Calculated properties

Crystal & Symmetry & System & Functional & Remark & Result \\
\hline
HfZr3O8 & P-4m2 & +0.8% (001) biaxial strain & PET-OMAD-S (machine-learned potential) & - & strain energy per atom 2.385 meV/atom; average in-plane stress (tensile positive) 4.290 GPa \\
Au2CuSn3 & C2/m & uniaxial [010] strain of +2%, laterally clamped & PBE & doubtful & strain energy per atom 2.432 meV/atom \\